isotropic Eliashberg theory in r2SCAN predicts that Nb8Fe in Fmmm has a r2SCAN superconducting transition temperature from isotropic Eliashberg theory including any spin-orbit correction of 5.0 K.